Computed values

| Crystal | Symmetry | Case | Functional | Remark | Result |
|---|---|---|---|---|---|
| monoclinic Tl₃SCl | C2/m | - | r²SCAN | - | average high-frequency dielectric constant 8.178; orientationally averaged refractive index in the long-wavelength limit 2.860 |
| tetragonal Hf₃CN₂ | I4/mmm | - | rSCAN | - | atomic volume 11.8 Å³ per atom |
| orthorhombic MoTiTe₄ | Pmmn | same cell size and shape as ZrMoTe₄ | r2SCAN+rVV10 | - | mean distance to the closest neighbouring atom 2.760 angstrom; mean bond length between the Ti site and its 6 nearest neighbours 2.786 angstrom |
| Be4Zn4S5Se3 | R3m | - | r²SCAN | - | atomic volume 18.1 Å³ per atom |
| orthorhombic ordered Al₀.₄In₀.₆N | Imm2 | - | GGA-PBEsol | without LO-TO splitting | maximum zone-center phonon frequency (no LO-TO splitting) 703 cm^-1 |
| tetragonal CuSrN | P4₂/mmc | - | HSE | - | computed band gap 0.68 eV |
| orthorhombic InAgSb₂ | Pmm2 | - | GGA-PBEsol | - | formation energy per atom 0.14 eV atom⁻¹ |
| tetragonal Be₄CsP₃ | P4/mmm | +2% axial strain in the [100] direction | GGA-PBEsol | - | lowest optical phonon frequency at Γ (imaginary shown as negative) 71.71 cm^-1 |
| tetragonal AuRu | P4/nmm | - | HSE | - | formation energy per atom 0.22 eV atom⁻¹ |
| GeSi4C5 | I-4 | - | GGA-PBEsol | without LO-TO splitting | maximum zone-center phonon frequency (no LO-TO splitting) 843 cm^-1 |
| Ta2W3Ru4 | P-3m1 | - | HSE | doubtful | N(E) within ~0.2 eV of EF 0.691 states/eV per atom |
| tetragonal SnHfO₄ | I4̄m2 | - | r²SCAN | - | computed band gap 3.84 eV |
| trigonal Pt₂ZrSe₄Te₂ | P3̄m1 | - | r²SCAN | - | N(E) within ~0.2 eV of EF 0.243 states/eV per atom |
| monoclinic CdPdMgBa | Cm | - | r²SCAN | - | computed band gap 0.00 eV |
| orthorhombic Zn₂BeSSe₂ | Imm2 | - | GGA-PBEsol | - | formation energy per atom -0.74 eV atom⁻¹ |
| triclinic BaB₂SiS₆ | P1 | - | GGA-PBEsol | without LO-TO splitting | maximum zone-center phonon frequency (no LO-TO splitting) 704 cm^-1 |